compound  space group  case  method  remark  result
K2NiCl4  I4/mmm  (100) surface, 11.8 Å film  DFT-r2SCAN  -  total magnetic moment per atom 0.3 Bohr magnetons per atom
AgCuZnGeTe4  I-4, No. 82  substitutional Cd impurity at the Zn site (Cd_Zn), site fraction 1/5  MACE-MPA-0 (machine-learned potential)  -  substitution energy E_sub 0.0 eV
W2RuNi  I4/mmm  -  MACE-MPA-0 (machine-learned potential)  -  bulk modulus B0 317 GPa
Mn2Fe2Pt4Ni5  Cm, No. 8  -  SOGGA  -  density of electronic states g(E) within roughly 0.4 eV on either side of the Fermi level 0.941 states/eV per atom; degree of spin polarisation around EF -18.13 %; maximum local spin moment 3.416 μ_B
Au3AgIn5(100)  I-4m2, No. 119  4.6 Å thick  DFT-r2SCAN  -  surface energy σ 0.6 J/m2
AgIn2PSe2(100)  I-4m2, No. 119  6.3 Å thick  DFT-PBEsol  -  vacuum work function 4.6 eV
CaRuIrSi2  I-4m2, No. 119  neutral Si-on-Ru antisite (Si_Ru), 25-atom supercell, elemental reference states  DFT-r2SCAN  -  E_form 2.2 eV
Zr4CoGa  P4/mcc, No. 124  -  vdW-DF3-opt1  -  density of electronic states g(E) within roughly 0.4 eV on either side of the Fermi level 1.281 states/eV per atom
RhSbS3  -  isolated sheet  DFT-HSE06  -  calculated maximum gap around the Fermi energy 1.082 eV; calculated E_gap (HOMO-LUMO) 1.082 eV
Mn4RhCo3(100)  I4/mmm, No. 139  8.1 Å thick  BEEF-vdW  -  vacuum work function 4.7 eV
ZrTiCu2Si4  P4mm, No. 99  -  DFT-r2SCAN  -  density of electronic states g(E) within roughly 0.4 eV on either side of the Fermi level 0.386 states/eV per atom
InGa2AlSe6  C2/c  -  DFT-r2SCAN  -  V/N 24 A^3/atom
DyAgSi(10-10)  P-62m, No. 189  6.0 Å thick  DFT-PBEsol  doubtful: the average over energy may be far from the value at the Fermi level itself, and can even change the other way  density of electronic states g(E) within roughly 0.2 eV on either side of the Fermi level 2.655 states/eV per atom
Ta3Mo3S5NSe6  -  isolated sheet, small pair separation  DFT-PBEsol  doubtful  vacuum work function 5.8 eV
BaCo2Si2  -  (101) thin film, ≈11-Å-thick layer with the outermost Si substituted by Pb, indices in the ordered crystal's lattice basis  DFT-HSE06  -  density of electronic states g(E) within roughly 0.2 eV on either side of the Fermi level 0.425 states/eV per atom
V3Mo3Sb2(10-10)  R32, No. 155  10.1 Å thick  r2SCAN+SOC  -  vacuum work function 4.1 eV
InSb5Se4Te5  Cm, No. 8  isolated sheet, 2L  r2SCAN+D3(BJ)  doubtful  electron affinity 4.3 eV
TbCuSi  P63/mmc, No. 194  neutral Si-on-Cu antisite (Si_Cu), 24-atom supercell  optPBE-vdW  -  density of electronic states g(E) within roughly 0.4 eV on either side of the Fermi level 1.857 states/eV per atom; degree of spin polarisation around EF -75.54 %; total spin magnetic moment of the cell 47.55 μ_B; maximum local spin moment 5.743 μ_B
LaHf2Ir2  I4/mmm, No. 139  substitutional Pt impurity at the Ir site (Pt_Ir), doped with 25% platinum  WC  -  density of electronic states g(E) within roughly 0.4 eV on either side of the Fermi level 0.771 states/eV per atom
TaPt8  I4/mmm  -  TM  -  density of electronic states g(E) within roughly 0.4 eV on either side of the Fermi level 0.785 states/eV per atom
Li2PtH6(111)  Fm-3m, No. 225  15.3 Å thick  DFT-r2SCAN  -  electron affinity 2.9 eV
KGaPH  P3m1, No. 156  -  r2SCAN+D3(BJ)-ATM  -  total (electronic + ionic) dielectric constant 9
K2MoO2S2(001)  C2/c, No. 15  12.3 Å thick  HSEsol+SOC  -  valence band maximum below the vacuum level 6.5 eV
CmCd3O4  Pm-3m, No. 221  -  DFT-r2SCAN  -  V/N 14 A^3/atom